DFT results

PdNi2Sn4 in C2/m, #12, (001)-oriented surface, d_slab = 10.1 Å by HSE (remark: doubtful: it includes the strain energy of another functional's geometry) -> surface energy σ 1.03 J/m2
CaLaPd4Ga2 in P-6m2, (11-20) surface, 4.4 Å film by GGA-PBEsol -> work function φ 3.49 eV
VPtPd6 in P4/mmm, #123 by HSE -> computed E_gap 0.00 eV
Mg5In in R32 by r²SCAN -> average DOS within approximately ±0.2 eV of the Fermi level 0.405 states/eV per atom
Rh2NiInC in P4/mmm by HSE -> C44 40.15 GPa, Hill-averaged Poisson ratio 0.358, v_L (polycrystal) 5.645 km/s, shear sound speed (polycrystalline) 2.652 km/s, Debye temperature from elastic constants 380.5 K
Ti2MoCu in Fm-3m by PET-OMAD-S (machine-learned potential) (remark: without LO-TO splitting) -> highest-frequency Γ mode without LO–TO splitting 259 cm⁻¹
NiAs-type IrSb, (11-20)-oriented surface, d_slab = 12.0 Å by r²SCAN -> ⟨d_NN⟩ 2.633 Å, slab thickness d between the centres of the outermost atoms 10.36 Å, shortest nearest-neighbor distance 2.547 Å
Pd8Au3, (100) film, about 8 Å thick ({510} on the underlying cubic axes), with Pt for the outermost Pd by OFR2 -> average DOS within approximately ±0.2 eV of the Fermi level 1.496 states/eV per atom
InSnI3 in C2/m by GGA-PBEsol -> softest optical mode frequency at q = 0 (negative if unstable) 16.32 cm⁻¹
YMnGe in Pnma, #62, Mo_Mn center, on 1 of 8 sublattice sites by r²SCAN -> average DOS within approximately ±0.4 eV of the Fermi level 0.600 states/eV per atom, spin polarization P close to the Fermi level -5.45 %, net magnetic moment of the simulation cell (spin only) 3.262 μ_B, maximum spin magnetic moment on a single atom 3.679 μ_B
ordered Hf0.5Zr0.5Au in P4mm, #99, neutral O_i center, 32-atom simulation cell, with respect to the elemental phases by GGA-PBEsol -> E_f -4.85 eV
LaRh2GaGe in I4mm, #107, Al_Ga center, on 1 of 5 sublattice sites by r2SCAN+D3(BJ)-ATM+SOC -> energy of substitution -0.10 eV